{"compound": "nitrided SiO2 on Si(110)", "system": "Si atom (bonded to 3 Si at 2.33 to 2.35 Å; 0.0 Å from the defect's centre; 1.0 Å into the Si from the interface) at a Si dangling bond (backed by three Si, a centre of the Pb family) (charge 0; spin moment 1 μB; 1.0 Å into the Si from the interface) in a stack", "method": "HSE06 hybrid DFT", "remark": "one small model of the interface", "ground-state intrinsic atomic orbital (IAO) charge on the silicon atom [e]": -0.08}